Simulation summary

ScPdNiGa (F$\bar{4}$3m, #216) was studied in WC, where its electronic density of states near the Fermi level (within about 0.4 eV) equals 0.593 states/eV per atom.
Within DFT (PBEsol), Bi<sub>2</sub>CeLi<sub>3</sub> (P-3m1) is found to have an E$_f$ of -0.65 eV/atom.
Within MACE-MPA-0 (machine-learned potential), a neutral missing tungsten atom (v$_\text{W}$) (next to 9 Al and 3 Cu) in W$_2$AgCuAl$_8$ (P312, #149) (36-atom simulation cell, with respect to the elemental phases) is found to have an E$_f$ of 1.51 eV.
SrCaPt2Al6 (Amm2) was studied in BLYP, where its electronic density of states near the Fermi level (within about 0.4 eV) equals 0.468 states/eV per atom and its enthalpy of mixing ΔH$_{mix}$ from the I4mm end members SrPtAl$_3$ and CaPtAl$_3$ equals 2.854 meV/atom.
the Zr$_2$InN (11$\bar{2}$0) surface (R$\bar{3}$m, #166) (6.5 Å thick film) was studied in r2SCAN meta-GGA, where its mean nearest-neighbour (NN) spacing equals 2.386 Å, its slab thickness between the outermost nuclei equals 4.851 Å and its shortest interatomic distance d$_{min}$ equals 2.105 Å.
In$_3$GaSb$_2$As$_2$ (Amm2, #38) was studied in WC, where its enthalpy of mixing ΔH$_{mix}$ from the Amm2 end members In$_3$GaAs$_4$ and In$_3$GaSb$_4$ equals 2.632 meV/atom.
Within r2SCAN meta-GGA, a gold dopant on a lead site (Au$_\text{Pb}$) (site 7 of 7) in Pb$_7$S$_4$Se$_3$ (Cm, #8) (substituted fraction x = 1/21) is found to have an energy of substitution of 2.23 eV.
K$_4$ZnSb$_2$ (R$\bar{3}$m, #166) was studied in r2SCAN+rVV10, where its E$_f$ equals -0.54 eV/atom.
A neutral Pd-on-Ta antisite in Ta2Pd9Zn (P4/mmm) (24-atom cell) was studied in r2SCAN meta-GGA, where its average nearest-neighbor outward relaxation at the defect site equals 0.026 Å and its max. displacement of host atoms equals 0.097 Å.
the RuRhPt$_2$Al$_4$ (110) surface (P4mm, #99) (4.3 Å thick film) was studied in HSE06 hybrid DFT (remark: doubtful: it includes the strain energy of another functional's geometry), where its surface formation energy equals 1.86 J m-2.
Within DFT (PBEsol), Re substituting for Mn in MnPdCu4 (F-43m) (1 in 4) is found to have an electronic density of states near the Fermi level (within about 0.4 eV) of 0.501 states/eV per atom, a spin polarization P close to the Fermi level of -15.43 %, a net spin magnetisation per cell of 12.89 Bohr magnetons and a maximum local spin moment of 3.938 Bohr magnetons.
Ta$_4$W$_4$Mo$_3$ (C2/m, #12) was studied in r2SCAN meta-GGA, where its shortest interatomic distance d$_{min}$ equals 2.727 Å.